Simulation summary

CH2* → CH* + H* on Hf/N-terminated HfN(100) was studied in RPBE//rev-vdW-DF2 (remark: the program warned about an electronic state), where its activation barrier from the adsorbed reactant equals 1.83 eV. the reaction Ru(PhEt)* → Ru* + PhEt* on Ru(10-11) (PhEt: ethylbenzene) was studied in optB88-vdW//rev-vdW-DF2 (remark: the same calculation in rev-vdW-DF2 missed its lab check; close to its periodic image, so may depend on the cell's size; DFT didn't follow the whole path), where its activation barrier from the adsorbed reactant equals 1.09 eV. Within rev-vdW-DF2, the surface reaction Al(C2H5)2Cl_ads → Al(C2H5)Cl_ads + C2H5_ads at the Al/Sc-terminated (111) surface of Al3Sc (remark: this method missed its lab check) is found to have an activation barrier from the adsorbed reactant of 0.52 eV and an energy of the transition state relative to the gas-phase reactant of -1.18 eV. Within r²SCAN+rVV10//rev-vdW-DF2, the reaction MoO(OH)I2* → MoOI2* + OH* on Mo(110) (remark: the same calculation in rev-vdW-DF2 missed its lab check; further bonds break past the saddle) is found to have an activation barrier from the adsorbed reactant of 0.47 eV. the reaction CH3N(C)CH2CH2NCH2* → CH3N(C)CH2CH2NCH* + H* on Al/Ni-terminated NiAl(110) was studied in r²SCAN+rVV10//rev-vdW-DF2 (remark: the same calculation in rev-vdW-DF2 missed its lab check), where its activation barrier from the adsorbed reactant equals 0.47 eV. Within optB88-vdW//rev-vdW-DF2, CHCHC* → CHC* + CH* on Si-terminated tetragonal MoSi2(112) (remark: the same calculation in rev-vdW-DF2 missed its lab check; a much lower path may exist) is found to have an activation barrier from the adsorbed reactant of 2.40 eV. the reaction Rh(cod)(Cp)* → Rh(cyclo[CH2CH2CHCHCH2CHCHCH])(Cp)* + H* on Rh(111) precovered with 3.8 NH per nm² (1.57 nm² cell, cod: 1,5-cyclooctadiene) was studied in rev-vdW-DF2 (remark: this method missed its lab check on clean surfaces' barriers), where its activation barrier from the adsorbed reactant equals 0.66 eV. Within RPBE//rev-vdW-DF2, the reaction CH2CO* → CH2* + CO* on Ir(211) (remark: the saddle is mainly another motion than the bond's breaking) is found to have an activation barrier from the adsorbed reactant of 0.02 eV and an energy of the transition state relative to the gas-phase reactant of -1.53 eV. Within rev-vdW-DF2, the bond scission of adsorbed Ru(C2H4)F4 that gives RuF4* and C2H4* on the Al-terminated (100) surface of RuAl (remark: this method missed its lab check; only an estimate, as no saddle converged) is found to have an activation barrier from the adsorbed reactant of 1.04 eV. Within optB88-vdW//rev-vdW-DF2, the Al(CH3)2Cl* → Al(CH3)Cl* + CH3* step on the Al-terminated (110) facet of γ-TiAl (remark: the same calculation in rev-vdW-DF2 missed its lab check) is found to have an activation barrier from the adsorbed reactant of 0.08 eV and an energy of the transition state relative to the gas-phase reactant of -1.21 eV. Within optB88-vdW//rev-vdW-DF2, the dissociation of CH3NH* into CH2NH* and H* on N-terminated ε-TaN(10-11) (remark: the same calculation in rev-vdW-DF2 missed its lab check) is found to have an activation barrier from the adsorbed reactant of 1.02 eV. Within optB88-vdW//rev-vdW-DF2, the reaction WOCl* → WCl* + O* on W(110) (remark: the same calculation in rev-vdW-DF2 missed its lab check) is found to have an activation barrier from the adsorbed reactant of 1.01 eV. the reaction SiClF3* → SiClF2* + F* on Si-terminated NbSi2(10-12) was studied in RPBE//rev-vdW-DF2 (remark: the reactant is unbound in this method, so this means little), where its activation barrier from the adsorbed reactant equals 0.91 eV. Within optB88-vdW//rev-vdW-DF2, the elementary step CH2C* + * → CHC* + H* on Co(0001) (remark: the same calculation in rev-vdW-DF2 missed its lab check) is found to have an activation barrier from the adsorbed reactant of 0.79 eV. Within optB88-vdW//rev-vdW-DF2, the reaction AlCpI* → AlI* + (Cp)* on Al-terminated θ-CuAl2(001) (remark: the same calculation in rev-vdW-DF2 missed its lab check) is found to have an activation barrier from the adsorbed reactant of 0.15 eV. the reaction Ti(CH3CH(CH3)O)3(CH3C(CH3)O)* → Ti(CH3CH(CH3)O)3* + CH3C(CH3)O* on Si-terminated C49-TiSi2(021) (axes a < c < b) was studied in r²SCAN+rVV10//rev-vdW-DF2 (remark: the same calculation in rev-vdW-DF2 missed its lab check; the barrier may be too low, as DFT didn't follow the whole path), where its activation barrier from the adsorbed reactant equals 1.47 eV.